Formula; Space group; Case; Method; Remark; Result
sinoite (Si₂N₂O); -; B dopant on a Si site adjacent to a B dopant on a Si site; DFT-r2SCAN; the host may rearrange around B_Si–B_Si(0); association energy for B_{Si}× + B_{Si}× → (B_{Si}–B_{Si})× (energy released on pairing) 0.79 eV
beta-Ga₂O₃; -; Sn dopant on a Ga site adjacent to interstitial H; DFT-r2SCAN; -; association energy for Sn_{Ga}• + Hᵢ• → (Sn_{Ga}–Hᵢ)•• (energy released on pairing) -0.40 eV
diamond-cubic Ge; Fd-3m; N on Ge's site next to Sb on Ge's site; DFT-HSE06; -; "association energy for Fermi level at the valence band maximum (energy released on pairing) 0.39 eV; association energy for Fermi level in the middle of the gap (energy released on pairing) 1.08 eV; association energy for Fermi level at the conduction band minimum (energy released on pairing) 1.08 eV; association energy for neutral defects (energy released on pairing) 1.45 eV"
monoclinic HfO₂; -; In dopant on a Hf site adjacent to an O monovacancy; DFT-HSE06; -; "association energy for In_{Hf}× + V_{O}•• → (In_{Hf}–V_{O})•• (energy released on pairing) 0.69 eV; association energy for In_{Hf}′ + V_{O}•• → (In_{Hf}–V_{O})• (energy released on pairing) 1.04 eV; association energy for In_{Hf}′ + V_{O}× → (In_{Hf}–V_{O})′ (energy released on pairing) 1.65 eV; association energy for In_{Hf}′ + V_{O}′ → (In_{Hf}–V_{O})′′ (energy released on pairing) 1.51 eV; association energy for In_{Hf}′ + V_{O}′′ → (In_{Hf}–V_{O})′′′ (energy released on pairing) 1.48 eV"
2H-MoS₂; -; Se dopant on a S site adjacent to a Ta dopant on a Mo site; DFT-HSE06; -; association energy for Se_{S}× + Ta_{Mo}′ → (Se_{S}–Ta_{Mo})′ (energy released on pairing) -0.06 eV
cubic diamond (C); -; B at a substitutional site adjacent to a C self-interstitial; DFT-HSE06; -; "association energy for Fermi level at the valence band maximum (energy released on pairing) 2.84 eV; association energy for Fermi level in the middle of the gap (energy released on pairing) 0.35 eV; association energy for Fermi level at the conduction band minimum (energy released on pairing) -0.54 eV; association energy for neutral defects (energy released on pairing) 2.74 eV"
GaAs; -; Cu dopant on a Ga site adjacent to a Te dopant on an As site; DFT-HSE06; -; "association energy for Fermi level at the valence band maximum (energy released on pairing) 0.45 eV; association energy for Fermi level in the middle of the gap (energy released on pairing) 0.89 eV; association energy for Fermi level at the conduction band minimum (energy released on pairing) 0.89 eV; association energy for neutral defects (energy released on pairing) 1.80 eV"
InGaZnO4; P2/m; Sn on Ga's site next to a vacancy of In, an ordered alloy; PBE0; "the host may rearrange around Sn_Ga–v_In(+1); Sn_Ga–v_In can rearrange into a lower defect; the host may rearrange around v_In(0)"; association energy for Sn_{Ga}• + V_{In}× → (Sn_{Ga}–V_{In})• (energy released on pairing) 0.21 eV
wurtzite BeO; -; Li dopant on a Be site adjacent to a Be monovacancy; DFT-HSE06; "Li_Be–v_Be(+1) can rearrange into a lower defect; Li_Be–v_Be can rearrange into a lower defect"; association energy for Li_{Be}× + V_{Be}• → (Li_{Be}–V_{Be})• (energy released on pairing) 0.27 eV
beta-Si3N4; P63/m; Al on Si's site next to B on Si's site; DFT-r2SCAN; -; "association energy for Al_{Si}′ + B_{Si}× → (Al_{Si}–B_{Si})′ (energy released on pairing) 0.32 eV; association energy for Al_{Si}′ + B_{Si}′ → (Al_{Si}–B_{Si})′′ (energy released on pairing) -0.56 eV"
hexagonal La₂O₃; -; Sr dopant on a La site adjacent to interstitial H; DFT-HSE06; -; "association energy for Sr_{La}′ + Hᵢ• → (Sr_{La}–Hᵢ)× (energy released on pairing) 0.27 eV; association energy for Sr_{La}′ + Hᵢ′ → (Sr_{La}–Hᵢ)′′ (energy released on pairing) -0.08 eV"
zinc-blende SiGe; F-43m; P on Ge's site next to interstitial F, an ordered alloy; DFT-HSE06; F_i can rearrange into a lower defect; association energy for P_{Ge}• + Fᵢ′ → (P_{Ge}–Fᵢ)× (energy released on pairing) 0.61 eV
rutile SnO₂; -; Al dopant on a Sn site adjacent to an Al dopant on a Sn site; DFT-HSE06; -; "association energy for Al_{Sn}× + Al_{Sn}• → (Al_{Sn}–Al_{Sn})• (energy released on pairing) 0.35 eV; association energy for Al_{Sn}× + Al_{Sn}× → (Al_{Sn}–Al_{Sn})× (energy released on pairing) 0.26 eV; association energy for Al_{Sn}′ + Al_{Sn}× → (Al_{Sn}–Al_{Sn})′ (energy released on pairing) 0.37 eV; association energy for Al_{Sn}′ + Al_{Sn}′ → (Al_{Sn}–Al_{Sn})′′ (energy released on pairing) -0.44 eV"
bixbyite Y₂O₃; -; Si dopant on an Y site adjacent to an O self-interstitial; PBE0; the host may rearrange around Si_Y–O_i(+3); association energy for Si_{Y}•• + Oᵢ• → (Si_{Y}–Oᵢ)••• (energy released on pairing) 0.67 eV
α-Al2O3; R-3c; N on O's site next to a vacancy of Al; DFT-HSE06; "N_O–v_Al can rearrange into a lower defect; v_Al can rearrange into a lower defect"; "association energy for N_{O}× + V_{Al}× → (N_{O}–V_{Al})× (energy released on pairing) 3.69 eV; association energy for N_{O}× + V_{Al}′ → (N_{O}–V_{Al})′ (energy released on pairing) 2.70 eV; association energy for N_{O}× + V_{Al}′′′ → (N_{O}–V_{Al})′′′ (energy released on pairing) 0.19 eV"
zircon-type ZrSiO₄; -; N dopant on an O site adjacent to an Y dopant on a Zr site; DFT-r2SCAN; -; "association energy for N_{O}• + Y_{Zr}′ → (N_{O}–Y_{Zr})× (energy released on pairing) 0.47 eV; association energy for N_{O}× + Y_{Zr}′ → (N_{O}–Y_{Zr})′ (energy released on pairing) -0.19 eV; association energy for N_{O}′ + Y_{Zr}′ → (N_{O}–Y_{Zr})′′ (energy released on pairing) -0.66 eV"
monoclinic ZrO2; P21/c; N on O's site next to Nb on Zr's site; PBE0; N_O–Nb_Zr(+5) may not be converged; association energy for N_{O}•••• + Nb_{Zr}• → (N_{O}–Nb_{Zr})••••• (energy released on pairing) -0.50 eV
diamond cubic Si; Fd-3m; In on Si's site next to interstitial O; DFT-r2SCAN; -; association energy for In_{Si}′ + Oᵢ× → (In_{Si}–Oᵢ)′ (energy released on pairing) -0.18 eV
HfZrO4; Pc; F on O's site next to interstitial O, an ordered alloy; PBE0; F_O–O_i(-1) has rearranged away from the named sites; association energy for F_{O}• + Oᵢ′′ → (F_{O}–Oᵢ)′ (energy released on pairing) 0.99 eV
4H-SiC; -; Be dopant on a Si site adjacent to a Ge dopant on a Si site; DFT-HSE06; -; "association energy for Fermi level at the valence band maximum (energy released on pairing) 0.00 eV; association energy for Fermi level in the middle of the gap (energy released on pairing) -0.01 eV; association energy for Fermi level at the conduction band minimum (energy released on pairing) -0.01 eV; association energy for neutral defects (energy released on pairing) 0.00 eV"
GaN; -; Be dopant on a Ga site adjacent to a Li dopant on a Ga site; DFT-HSE06; -; "association energy for Be_{Ga}′ + Li_{Ga}′ → (Be_{Ga}–Li_{Ga})′′ (energy released on pairing) -0.03 eV; association energy for Be_{Ga}′ + Li_{Ga}′′ → (Be_{Ga}–Li_{Ga})′′′ (energy released on pairing) -0.91 eV"
rutile GeO₂; P4₂/mnm; N dopant on an O site adjacent to an O monovacancy; DFT-HSE06; N_O–v_O(+4) may not be converged; association energy for N_{O}•• + V_{O}•• → (N_{O}–V_{O})•••• (energy released on pairing) 0.19 eV
α-quartz SiO₂; P3₂21; Al dopant on a Si site adjacent to a B dopant on a Si site; DFT-HSE06; the host may rearrange around Al_Si–B_Si(+1); association energy for Fermi level at the valence band maximum (energy released on pairing) 1.05 eV
rhombohedral perovskite LaAlO₃; -; Al monovacancy adjacent to an O monovacancy; DFT-r2SCAN; -; "association energy for V_{Al}′′′ + V_{O}•• → (V_{Al}–V_{O})′ (energy released on pairing) 1.89 eV; association energy for V_{Al}′′′ + V_{O}• → (V_{Al}–V_{O})′′ (energy released on pairing) 1.17 eV; association energy for V_{Al}′′′ + V_{O}× → (V_{Al}–V_{O})′′′ (energy released on pairing) 0.41 eV"